First-principles data

Within SevenNet-0+D3(BJ) (machine-learned potential), Hf3S4Se2 (P-3m1) is found to have a formation enthalpy of -1.59 eV atom⁻¹.
Within r2SCAN+D4, Zn7S4Se3 (R3m) (R3m order with 29% unlike pairs) (remark: doubtful: it includes the strain energy of another functional's geometry) is found to have a formation enthalpy of -0.93 eV atom⁻¹.
Within GGA-PBE, ZnGeO$_2$ (Cmc2$_1$) (remark: doubtful: it includes the strain energy of another functional's geometry) is found to have a formation enthalpy of -1.14 eV atom⁻¹.
Within MACE-MPA-0 (machine-learned potential), RhRu$_3$ (P$\bar{6}$m2) is found to have a formation enthalpy of 0.01 eV atom⁻¹.
PdPtTe$_2$S$_2$ (Pm) was studied in r2SCAN+D3(BJ), where its formation enthalpy equals -0.38 eV atom⁻¹.
Within GGA-PBE, C$_5$Si$_7$ (Cm) (remark: doubtful: it includes the strain energy of another functional's geometry) is found to have a formation enthalpy of 0.28 eV atom⁻¹.
ZrTaN$_2$ (P$\bar{6}$) was studied in MACE-MPA-0 (machine-learned potential), where its formation enthalpy equals -1.23 eV atom⁻¹.
Within DFT-LDA, NbTaTi2Si4 (Pmm2) (remark: doubtful: it includes the strain energy of another functional's geometry) is found to have a formation enthalpy of -0.48 eV atom⁻¹.
Mg5SSe4 (R3m) was studied in GGA-PBEsol, where its formation enthalpy equals -1.25 eV atom⁻¹.
Within r²SCAN, Mo$_3$Ti$_2$HfN$_6$ (P3m1) is found to have a formation enthalpy of -1.04 eV atom⁻¹.
Within GGA-PBEsol, A15 Nb3Pt (Pm-3n) is found to have a formation enthalpy of -0.43 eV atom⁻¹.
Within GGA-PBEsol, SnZr$_2$NbO$_8$ (Amm2) is found to have a formation enthalpy of -2.81 eV atom⁻¹.